[r2SCAN] monoclinic hafnium dioxide, H–Si complex (H_i–Si_Hf), in its lowest form at each charge (remark: not checked against measurements): transition level above valence band (+1/-1) = 2.65 eV, pressure coefficient of the transition level's height above the valence band (+1/-1) = 20 meV/GPa, pressure coefficient of the transition level's depth below the conduction band (+1/-1) = -14 meV/GPa